{"formula": "hexagonal Ti2Nb3Ge3", "sg": "P6_3/mcm, No. 193", "case": "point defect Hf_Ti, site fraction 1/8", "xc": "r2SCAN-L", "DOS near EF (about ±0.4 eV) [states/eV per atom]": 0.877}
{"formula": "orthorhombic LuSc3CS3", "sg": "Amm2, No. 38", "xc": "r2SCAN meta-GGA", "mass per unit volume [g/cc]": 5.069, "average distance from each atom to its closest neighbor [Å]": 2.462, "lattice parameter a [Å]": 3.596, "cell parameter along the b axis [Å]": 10.35, "c [Å]": 7.360, "average distance d_avg from Sc to the 6 nearest atoms [Å]": 2.577}
{"formula": "trigonal NiSe2 (nickel diselenide)", "sg": "P-3m1, No. 164", "case": "nanosheet, 1 monolayer", "xc": "HSE06+D3(BJ)", "calculated Eg [eV]": 0.48}
{"formula": "cubic WMn4Ru", "sg": "F-43m, No. 216", "case": "point defect Mo_W, site fraction 1/4", "xc": "r2SCAN meta-GGA", "lattice parameter a [Å]": 6.569, "average bond length at the dopant site (16 nearest neighbors) [Å]": 2.756, "volume change per atom [%]": -0.018}
{"formula": "CdZn3S2Te2", "sg": "P3m1", "case": "(11-20) surface, 10.3 Å film", "xc": "r2SCAN+SOC", "CBM depth below vacuum [eV]": 3.70}
{"formula": "Sr2Cu4InGe3", "sg": "P-4m2", "xc": "OFR2", "DOS near EF (about ±0.4 eV) [states/eV per atom]": 0.434}
{"formula": "orthorhombic Mg5MnPt6", "sg": "Immm, No. 71", "xc": "r2SCAN+rVV10", "DOS near EF (about ±0.4 eV) [states/eV per atom]": 0.228, "electron spin polarization in an energy window around EF [%]": -3.89, "largest on-site spin moment [μB]": 4.205}
{"formula": "Ti2Nb3N5", "sg": "C2/m", "case": "(001) surface, 9.7 Å film", "xc": "r2SCAN meta-GGA", "DOS near EF (about ±0.2 eV) [states/eV per atom]": 0.366}